Simulation summary

## YFe5 [F-43m]
DFT (r2SCAN) results
occupation n_4d per Y atom: 2.6
occupied Y 4d band centre relative to E$_{F}$: -1.98 eV
occupation n_3d per Fe atom: 6.7
occupied Fe 3d band centre relative to E$_{F}$: -2.14 eV

## CsNaMoO4·2H2O [P212121]
DFT (r2SCAN) results
hole effective mass along the b axis: 15 mₑ
m$_{h}$* (∥ a): 26 mₑ
effective hole mass along the crystallographic c axis: 27 mₑ